HSE06 predicts that PbMgAsO$_4$F [C2/c] has a mean distance d$_{avg}$ of the 7 nearest atoms from the Pb site of 2.614 Å.